DFT results

formula  system  theory  remark  Bader charge of Al (ground state) [e]  Bader charge of Al (with the core hole, counting its charge) [e]
F/a-Al₂O₃ at 7.2 F atoms nm⁻²  surface Al atom (bonded to F and 3 O; 1.6 Å below the adsorbate-free surface's top heavy atom) beside intact adsorbed AlCl3, coverage 0.90 per nm²  r2SCAN on r2SCAN+rVV10 geometries  one small patch, and a learned potential made the glass; the surface is metastable, as it has a lower form; a bond of the surface opens  2.49  2.96